First-principles data

Within DD-PBE0 on HSE06 geometries, the Al_Hf-Sn_Hf complex in monoclinic HfO2 (P21/c) (charge 0, spin 1/2, about C1 symmetry, nucleus: O with 1 Sn at 2.04 Å and 2 Hf at 2.07 to 2.17 Å, 2.77 Å from the atom with the most spin) (remark: a lower, rearranged state exists) is found to have a Fermi contact hyperfine coupling a_iso of ¹⁷O of -5.69 MHz, a ¹⁷O anisotropic HFCC A_aniso (A∥ = A_iso + 2A_aniso) of -6.02 MHz, a ¹⁷O quadrupole coupling constant of -4.06 MHz and a Voronoi spin population of the atom of 0.032 electrons.